| crystal | case | method | remark | result |
|---|---|---|---|---|
| bare Mo(110) | reaction [C6H13S]* + Mo(CO)6 → [C6H13S]Mo(CO)5* + CO at a full inhibitor layer of hexanethiol (bound by HexSH → C6H13S* + ½ H2; 5.9 per nm²), 1.54 nm² cell, gas at 10 Pa | transition-state theory on r²SCAN+rVV10 | not checked against measurements; from a constrained structure, not a true saddle; the final products' energy is unknown; the top may be a constrained point on the way into the layer; with estimated vibrations | log10 of net reaction events per site per second at 150 °C, disregarding competing reactions -67.4; log10 of net reaction events per site per second at 250 °C, disregarding competing reactions -55.2; log10 of net reaction events per site per second at 350 °C, disregarding competing reactions -46.8 |
| a-SiO$_2$ with a surface OH coverage of 4.1 per nm² | MoO2Cl2 adsorbed on a full inhibitor layer of benzoic acid (bound by PhCOOH + OH* → C7H5O2* + H2O; 3.4 per nm²), less one molecule per cell,, A = 1.45 nm², P = 10 Pa | transition-state theory on rev-vdW-DF2//r²SCAN+rVV10 | not checked against measurements; one patch of a glass that a learned potential made; the slab has a lower form; with estimated vibrations | log10 θ$_{eq}$ of the intact molecule at 400 °C, neglecting reactions -8.4 |
| unpassivated a-Al$_2$O$_3$ slab without adsorbates | reaction [C6H6N]* + Ru(tmm)(CO)3 → [C6H6N]Ru(tmm)(CO)2* + CO (Ru(tmm)(CO)3 = tricarbonyl(trimethylenemethane)ruthenium) at a full inhibitor layer of aniline (bound by aniline → C6H6N* + H*; 2.7 per nm²), less one molecule per cell,, slab cell with a surface area of 1.11 nm² | HSE06-D3(BJ)//r²SCAN+rVV10 | not checked against measurements; one patch of a glass that a learned potential made | reaction energy before product desorption, relative to the separated reactants 0.70 eV; energy of the separated products relative to the separated reactants 1.12 eV |
| clean (100)-oriented TiN surface | reaction MoCl5 → MoCl4* + Cl* at a full inhibitor layer of phenylphosphonic acid (bound by PhPO3H2 → PC6H6O3* + ½ H2; 4.5 per nm²), A = 1.78 nm², P = 10 Pa | transition-state theory on optB88-vdW//r²SCAN+rVV10 | not checked against measurements; a product has no bond to the surface, and might desorb; each molecule is taken to wait as the bound ion; from a constrained structure, not a true saddle; the top may be a constrained point on the way into the layer; with estimated vibrations | log10 of the rate constant of the reverse reaction in s⁻¹ at 400 °C 1.4 |
| Rh(111) (clean surface) | reaction [C6H6N]* + Ru(tmm)(CO)3 → [C6H6N]Ru(tmm)(CO)2* + CO (Ru(tmm)(CO)3 = tricarbonyl(trimethylenemethane)ruthenium) at a full inhibitor layer of aniline (bound by aniline → C6H6N* + ½ H2; 3.0 per nm²), less one molecule per cell,, A = 0.99 nm², P = 10 Pa | transition-state theory on r²SCAN+rVV10 | not checked against measurements; r2SCAN+rVV10's magnetism here may be an artefact; with estimated vibrations | Arrhenius activation energy for product desorption into the gas phase at 250 °C 1.97 eV; log10 of the pre-exponential factor for product desorption in s⁻¹ at 250 °C 15.7; log10 k in s⁻¹ for the product desorption step at 250 °C -3.3 |
| HfO$_2$($\bar{1}$11) (monoclinic, chlorinated, terminal Cl 2.3/nm², bridging Cl 6.9/nm²) | reaction Mo(CO)6 → Mo(CO)5* + CO, A = 1.31 nm², P = 10 Pa | transition-state theory on r²SCAN+rVV10 | this method missed its lab check on sticking probabilities; includes the strain of a crowded layer | log10 of net reaction events per site per second at 150 °C, disregarding competing reactions -11.6; log10 of net reaction events per site per second at 250 °C, disregarding competing reactions -9.2; log10 of net reaction events per site per second at 350 °C, disregarding competing reactions -7.5; log10 of net reaction events per site per second at 450 °C, disregarding competing reactions -6.2 |
| Co(0001) (clean surface) | reaction Hf(OiPr)4 → Hf(OiPr)3* + OiPr* (Hf(OiPr)4 = tetraisopropoxohafnium), slab cell with a surface area of 1.47 nm² | rev-vdW-DF2//r²SCAN+rVV10 | r2SCAN+rVV10 missed its lab check on barriers | barrier height measured from the adsorbed state 0.48 eV; apparent activation energy relative to the separated reactants -1.47 eV |
| Ru(0001) (clean surface) | reaction Ru(tmm)(CO)3 → C7H5O3Ru* + H* (by C-H scission; Ru(tmm)(CO)3 = tricarbonyl(trimethylenemethane)ruthenium) at a full inhibitor layer of 1,3-diisopropylimidazol-2-ylidene (bound by IiPr → C9H15N2* + ½ H2; 1.9 per nm²), less one molecule per cell,, A = 1.57 nm², P = 10 Pa | transition-state theory on rev-vdW-DF2//r²SCAN+rVV10 | not checked against measurements; other bonds change too; with estimated vibrations | log10(k/s⁻¹) from the adsorbed state at 250 °C 11.9 |
| hydroxylated wurtzite ZnO(0001), with 5.6 bridging OH per nm² | reaction Mo(CO)6 → Mo(CO)5* + CO, 1.08 nm² cell, gas at 10 Pa | transition-state theory on ωB97M-V//r²SCAN+rVV10 | r2SCAN+rVV10 missed its lab check on sticking probabilities; the polar slab has an unscreened field | log10 of net reaction events per site per second at 150 °C, disregarding competing reactions -6.0; log10 of net reaction events per site per second at 250 °C, disregarding competing reactions -4.8; log10 of net reaction events per site per second at 350 °C, disregarding competing reactions -4.0; log10 of net reaction events per site per second at 450 °C, disregarding competing reactions -3.4 |
| Cu(111) (clean surface) | reaction [C4H9S]* + Si(NCO)4 → NCO* + [C4H9S]Si(NCO)3 at a full inhibitor layer of butanethiol (bound by BuSH → C4H9S* + ½ H2; 6.1 per nm²), less one molecule per cell,, A = 1.48 nm², P = 10 Pa | transition-state theory on optB88-vdW//r²SCAN+rVV10 | not checked against measurements; with estimated vibrations | log10 of net reaction events per site per second at 150 °C, disregarding competing reactions -16.7; log10 of net reaction events per site per second at 250 °C, disregarding competing reactions -13.9; log10 of net reaction events per site per second at 350 °C, disregarding competing reactions -12.0 |
| bare W(110) | methoxo(methyl)bis(methylcyclopentadienyl)hafnium adsorbed on a full inhibitor layer of butanethiol (bound by BuSH → C4H9S* + ½ H2; 6.1 per nm²), 1.48 nm² cell | rev-vdW-DF2//r²SCAN+rVV10 | not checked against measurements | molecular ΔE$_{ads}$ (negative for binding) -0.49 eV |
| amorphous Si$_3$N$_4$ bearing 4.3 fluorine atoms and 4.3 NH groups per square nanometer | reaction N-H* + RuCp2 → N-Ru(C5H5)* + CpH (RuCp2 = bis(cyclopentadienyl)ruthenium), A = 1.16 nm², P = 10 Pa | transition-state theory on HSE06-D3(BJ)//r²SCAN+rVV10 | r2SCAN+rVV10 missed its lab check on sticking probabilities; a higher saddle may lie on the way; its edge-sharing tetrahedra may be unusually reactive; one patch of a glass that a learned potential made; the slab has a lower form | Arrhenius activation energy E$_a$ with the adsorbed state as initial state, T = 250 °C 2.54 eV; log10(k/s⁻¹) from the adsorbed state at 250 °C -11.6; log10 of the rate constant of the reverse reaction in s⁻¹ at 250 °C 5.0; log10 of the site-normalized forward reaction rate in s⁻¹ at 250 °C, treating the reaction as irreversible -17.5 |
| bare C54-phase TiSi$_2$(001) | reaction HfCl4 → HfCl3* + Cl* at a full inhibitor layer of pyridine (bound by pyridine → C5H4N* + H*; 3.8 per nm²), less one molecule per cell,, A = 1.57 nm², P = 10 Pa | transition-state theory on optB88-vdW//r²SCAN+rVV10 | not checked against measurements; a higher saddle may lie on the way; the slab has a lower form; with estimated vibrations | Arrhenius activation energy E$_a$ with the adsorbed state as initial state, T = 250 °C 1.52 eV; log10(k/s⁻¹) from the adsorbed state at 250 °C -1.5; log10 of the site-normalized forward reaction rate in s⁻¹ at 250 °C, treating the reaction as irreversible -1.5 |
| Ir(111) (clean surface) | reaction SiC5H14N* → SiC4H12N* + CH* + H* at a full inhibitor layer of (dimethylamino)trimethylsilane (bound by SiMe3(NMe2) → SiC5H14N* + ½ H2; 1.9 per nm²), slab cell with a surface area of 1.59 nm² | transition-state theory on optB88-vdW//r²SCAN+rVV10 | r2SCAN+rVV10 missed its lab check on layers' densities and losses; other bonds change too; the products may lie far above their lowest places; with estimated vibrations | log10 of the rate constant of the reverse reaction in s⁻¹ at 250 °C -0.7 |
| amorphous MoO3 with 4.1 OH per nm² (a model of molybdenum's native oxide), carrying the product of O-H* + Ru(EtCp)2 → O-Ru(EtCp)* + EtCpH | H2 adsorbed, slab cell with a surface area of 1.46 nm² | HSE06-D3(BJ)//r²SCAN+rVV10 | not checked against measurements; one patch of a glass that a learned potential made; the reference surface relaxed to a lower form | molecular ΔE$_{ads}$ (negative for binding) -0.12 eV |
| rutile SnO$_2$(110) terminated by 4.7 terminal and 4.7 bridging OH groups per nm² | reaction O-[C3H9Si]* + Hf(NMe2)4 → O-Hf(NMe2)3* + [C3H9Si]NMe2 (Hf(NMe2)4 = tetrakis(dimethylamido)hafnium) at a full inhibitor layer of (dimethylamino)trimethylsilane (bound by SiMe3(NMe2) + H* → SiC3H9* + C2H7N; 2.3 per nm²), slab cell with a surface area of 1.29 nm² | optB88-vdW//r²SCAN+rVV10 | not checked against measurements; a higher saddle may lie on the way; an unconfirmed saddle; may be too low, as electrons probably enter the slab's coarsely sampled conduction band; other bonds change too; sensitive to the slab's thickness; the true top may be higher | apparent activation energy relative to the separated reactants 0.76 eV; barrier height measured from the adsorbed state 1.60 eV |
| a-Ta$_2$O$_5$ with a surface OH coverage of 4.7 per nm² | (1,3-cyclohexadiene)(p-cymene)ruthenium adsorbed, slab cell with a surface area of 1.27 nm² | transition-state theory on ωB97M-V//r²SCAN+rVV10 | not checked against measurements; one patch of a glass that a learned potential made; the slab has a lower form | activation energy for molecular desorption from the Arrhenius equation at 250 °C 1.51 eV; log10(k$_{des}$/s⁻¹) for molecular desorption at 150 °C 1.1; log10(k$_{des}$/s⁻¹) for molecular desorption at 250 °C 4.6; log10(k$_{des}$/s⁻¹) for molecular desorption at 350 °C 6.9; log10(k$_{des}$/s⁻¹) for molecular desorption at 450 °C 8.6 |
| bare W-terminated WC(0001) | HfCl4 adsorbed on a full inhibitor layer of aniline (bound by aniline → C6H6N* + ½ H2; 3.4 per nm²), less one molecule per cell,, A = 0.88 nm², P = 10 Pa | transition-state theory on optB88-vdW//r²SCAN+rVV10 | not checked against measurements; the layer has a lower form; with estimated vibrations | log10 θ$_{eq}$ of the intact molecule at 250 °C, neglecting reactions 0.0 |
| bare β-Mo2N(001) | reaction MoO2Cl2 → MoO2Cl* + Cl*, A = 1.44 nm², P = 10 Pa | transition-state theory on optB88-vdW//r²SCAN+rVV10 | r2SCAN+rVV10 missed its lab check on sticking probabilities; its electronic state is in doubt; r2SCAN+rVV10's magnetism here may be an artefact; the slab has a lower form | Arrhenius activation energy E$_a$ with the adsorbed state as initial state, T = 250 °C 0.37 eV; log10(k/s⁻¹) from the adsorbed state at 250 °C 9.5; log10 of the rate constant of the reverse reaction in s⁻¹ at 250 °C 11.9; log10 of the site-normalized forward reaction rate in s⁻¹ at 250 °C, treating the reaction as irreversible 4.2 |
| amorphous WO$_3$ with 4.1 OH/nm² (model of the native oxide on W) | reaction O-H* + Mo(MeCp)(CO)2(NO) → O-Mo(CO)2(NO)* + MeCpH (Mo(MeCp)(CO)2(NO) = dicarbonyl(methylcyclopentadienyl)(nitrosyl)molybdenum), A = 1.46 nm², P = 10 Pa | transition-state theory on HSE06-D3(BJ)//r²SCAN+rVV10 | r2SCAN+rVV10 missed its lab check on sticking probabilities; a lower path may exist; one patch of a glass that a learned potential made | Arrhenius activation energy E$_a$ with the adsorbed state as initial state, T = 250 °C 0.56 eV; log10(k/s⁻¹) from the adsorbed state at 250 °C 7.2; log10 of the rate constant of the reverse reaction in s⁻¹ at 250 °C 8.6; base-10 logarithm of the reactive sticking coefficient, 250 °C -4.6 |
| hydroxylated hexagonal La$_2$O$_3$(0001) slab with a surface OH concentration of 10.0 nm⁻² | reaction O-H* + RuO4 → O-RuO3(OH)*, A = 1.20 nm², P = 10 Pa | transition-state theory on rev-vdW-DF2//r²SCAN+rVV10 | this method missed its lab check on sticking probabilities; an electron probably moves on adsorption; its electronic state is in doubt; the product can fall back, so it assumes a further step that takes 1 s; the slab has a lower form; the surface has many forms, and lower ones may exist; with estimated vibrations | log10 of net reaction events per site per second at 150 °C, disregarding competing reactions -8.5; log10 of net reaction events per site per second at 250 °C, disregarding competing reactions -9.5; log10 of net reaction events per site per second at 350 °C, disregarding competing reactions -10.1; log10 of net reaction events per site per second at 450 °C, disregarding competing reactions -10.5 |
| amorphous Si2N2O with 1.7 NH2, 3.4 OH and 3.4 NH per nm² | reaction N-H* + Ru(EtCp)2 → N-Ru(EtCp)* + EtCpH (Ru(EtCp)2 = bis(ethylcyclopentadienyl)ruthenium) at a full inhibitor layer of (dimethylamino)trimethylsilane (bound by SiMe3(NMe2) + H* → SiC3H9* + C2H7N; 2.5 per nm²), 1.18 nm² cell, gas at 10 Pa | transition-state theory on r²SCAN+rVV10 | not checked against measurements; a higher saddle may lie on the way; from a constrained structure, not a true saddle; its edge-sharing tetrahedra may be unusually reactive; one patch of a glass that a learned potential made; the slab has a lower form; with estimated vibrations | log10 of net reaction events per site per second at 150 °C, disregarding competing reactions -34.7; log10 of net reaction events per site per second at 250 °C, disregarding competing reactions -28.3; log10 of net reaction events per site per second at 350 °C, disregarding competing reactions -24.0 |
| Co native oxide surface model: wurtzite CoO(0001), 5.7 OH/nm², all bridging | MoCl5 adsorbed on a full inhibitor layer of 3-hexyne (bound by hexyne + H* → C6H11*; 2.8 per nm²), less one molecule per cell,, slab cell with a surface area of 1.40 nm² | r²SCAN+rVV10 | - | nearest-neighbour distance from the molecule's Cl to surface Co 2.46 Å; nearest-neighbour distance from the molecule's Mo to surface O 2.08 Å; z-position of the precursor Mo relative to the top heavy atom of the undisturbed layer -2.0 Å; net Bader charge of the adsorbed molecule -1.00 e |
| AlN(0001), with NH2 on three in four of the top Al atoms and NH3 on the rest, carrying the product of RuCpEt(CO)2 → Ru(C5H5)Et(CO)* + CO | reaction Ru(C5H5)Et(CO)* + H2 → Ru(C5H5)Et(CO)(H2) (which leaves the surface, with the co-reactant's H-H bond parted), 1.00 nm² cell, gas at 10 Pa | transition-state theory on HSE06-D3(BJ)//r²SCAN+rVV10 | not checked against measurements; the polar slab has an unscreened field; the precursor's own reaction is doubtful | log10 of net reaction events per site per second at 150 °C, disregarding competing reactions -2.3; log10 of net reaction events per site per second at 250 °C, disregarding competing reactions -0.9; log10 of net reaction events per site per second at 350 °C, disregarding competing reactions 0.1; log10 of net reaction events per site per second at 450 °C, disregarding competing reactions 0.8 |